Computed values

Calculations on ZnRhY (Pnma) with DFT-r2SCAN yield a CIELAB lightness L* of 80, an a* (CIELAB colour) of 1, a b* (CIELAB color) of 1 and a C* value in CIELAB color space of 1.
Calculations on NbCrMn (Imma) with DFT-r2SCAN yield a formation energy per atom of 0.1 eV atom⁻¹.
With DFT-r2SCAN, we obtain for Zn5AuY6 (Cmmm) a bulk modulus B0 of 70 GPa.
Calculations on Au2NpRbSb2 (P-3m1) with r²SCAN+rVV10 yield a magnetization M of 0.7 Bohr magnetons per atom.